Computed values

r²SCAN+rVV10 gives an isolated cobalt adatom on the (111) surface of copper subjected to 3% tensile biaxial strain an adatom–Cu bond length (shortest) at the lowest-barrier diffusion transition state of 2.31 angstrom, an elevation above the unadsorbed surface's outermost atom at the activated state of the easiest hop of 1.75 angstrom, a Bader partial charge at the lowest-barrier hop's transition state of 0.17 e and an absolute value of the Hirshfeld-projected spin moment on the adatom, easiest-hop TS of 2.15 μ_B.